compound & case & method & remark & Ta-F distance in the transition state (breaking bond) [Å] & F-H distance in the transition state (forming bond) [Å] & magnitude of the transition state's imaginary frequency (rigid slab) [cm-1] & net Bader charge on the adsorbate in the transition state [e] & zero-point correction to the forward barrier [eV] \\
\hline
adsorbed TaF5 reacting with adsorbed H to give adsorbed TaF4 plus adsorbed HF on the Si-terminated (10-12) surface of TaSi2 precovered with 13.8 H per nm² & slab cell with a surface area of 1.53 nm² & rev-vdW-DF2 & the barrier may be too high, as the path starts above the reactants' lowest state; the surface itself rearranges; the layer rearranges into a higher form than its reference, and a lower one may exist; the barrier may be too low, as DFT didn't follow the whole path; DFT didn't follow the whole path & 2.17 & 1.19 & 982 & -0.17 & -0.11 \\